Computed values

ZrB2 (zirconium boride) in P6/mmm, solute Ta atoms, rich limits from the elemental reference phases or the onset of spontaneous vacancy formation, neglecting secondary compound phases by PBEsol on r2SCAN geometries (remark: not checked against measurements; may not be converged with the cell's size; this route is in doubt) -> equilibrium activation energy of diffusion as an interstitial, from its most stable site (Zr-rich) 14.02 eV, equilibrium activation energy of diffusion as an interstitial, from its most stable site (B-rich) 17.27 eV